First-principles data

crystal & symmetry & system & theory & calculated max. energy gap near E_F [eV] & calculated ε(lowest unoccupied) − ε(highest occupied) [eV] \\
\hline
Ge3SSeTe & Cm & P substituting for Se, 1 in 4 & DFT (PBE) & 0.387 & 0.000 \\